Formula & Space group & Theory & Elastic constant C33 [GPa] & Elastic constant C44 [GPa] & Largest spin moment on one atom [μB] & Poisson's ratio (Hill average) & Longitudinal speed of sound in a polycrystal [km/s] & Transverse speed of sound in a polycrystal [km/s] \\
\hline
DyFe3B2 & P6/mmm & PBEsol & 182.8 & 147.2 & 4.786 & 0.334 & 5.645 & 2.821 \\